## In₃AlO₆ [R3̄, No. 148]
PBEsol, with HSE06's band energies results
p-type weighted mobility μ_p(m_d*/m_0)^(3/2): 110 cm² V⁻¹ s⁻¹
ab-plane hole mobility μ_h for tetragonal, trigonal or hexagonal symmetry: 2 cm² V⁻¹ s⁻¹

## CuPt-ordered GaAlAs2 [R3m]
HSE06+D3 results
ε_∞: 9.20
lowest optical phonon frequency at Γ: 68 cm-1
highest Γ-point phonon frequency including LO–TO splitting: 405 cm-1

## NbTe₄Br [P1̄, No. 2], wavelength: 355, thickness: 2000, diameter: 50, bias: 3, gap: HSE06, bands: semilocal
AMSET (on r2SCAN's bands) results
μ_e in the photodiode: 18.8 cm² V⁻¹ s⁻¹
mobility μ_p of holes in the photodiode material: 21.6 cm² V⁻¹ s⁻¹

## Sr₂Rh₁₂Si₇ [P6̄, No. 174], compare: mixture
RPBE results
RPBE equilibrium volume: 15.66 Å³/atom
RPBE formation energy: -0.800 eV atom⁻¹

## Sc3As2S [Immm]
r2SCAN results
ρ: 4.48 g cm⁻³
E_hull (compound itself excluded from the hull): -6 meV per atom
atomization energy per atom: 5.25 eV atom⁻¹
density of states at the Fermi level: 0.28 per eV per atom

## SrZnSnSe₄ [Ama2, No. 40]
r2SCAN+rVV10 results
ρ: 4.97 g cm⁻³
E_hull (compound itself excluded from the hull): 12 meV per atom
atomization energy per atom: 3.64 eV atom⁻¹
observed: SrZnSnSe4 (orthorhombic): density = 5.009 g/cm³ (X-ray density)

## CdS (cadmium(II) sulfide) [P6₃mc, No. 186], temperature: 300, mass of: Cd, mass: 65.4
Boltzmann equation in the hybrid HSE06, with Cd's mass set to 65.4 results
κ_C/(κ_P + κ_C) at T = 300 K (phonon BTE, HSE06, mass substitution on one element): 2.94 %
four-phonon scattering fraction for heat-carrying phonons at 300 K (BTE, HSE06, one element's mass changed): 30.3 %
50% heat accumulation mean free path Λ_50 at 300 K from the Boltzmann transport equation (HSE06, mass substitution on one element): 185.9 nm
κ_lat(300 K) along the a axis from the BTE with HSE06 force constants and mass substitution on one element: 15.35 W m-1 K-1
HSE06 phonon thermal conductivity in the b direction at 300 K from Boltzmann transport theory with one element's mass artificially altered: 15.35 W m-1 K-1
c-axis κ_L at 300 K (HSE06, phonon BTE, one element's mass modified): 12.21 W m-1 K-1

## SrLaEuNbO₆ [P1̄, No. 2], (001) slab
r2SCAN results
remark: may be polar
surface formation energy: 1.0 J m⁻²

## double perovskite tricalcium tungstate
HSE06 results
calculated smallest direct band-gap energy E_g,dir: 4.98 eV
ρ: 5.17 g cm⁻³
E_hull (compound itself excluded from the hull): 21 meV per atom

## Cd₃ZnO₄ [Pmn2₁, No. 31], (120) slab
r2SCAN results
surface formation energy: 1.0 J m⁻²

## Ag₂CdGeS₄ [Pna2₁, No. 33], (310) slab
r2SCAN results
remark: perhaps lowered by a distortion
surface formation energy: 0.3 J m⁻²

## Hf3Tc2In [P4/mmm]
r2SCAN results
magnetic moment per atom: 0.0 Bohr magnetons per atom